Computed values

formula & method & calculated density [g/cm³] & decomposition energy ΔE_d (compound minus competing phases) [meV atom⁻¹] & total DOS at the Fermi energy [per eV per atom] \\
\hline
beta′-AgCd & r2SCAN & 9.77 & -8 & 0.24 \\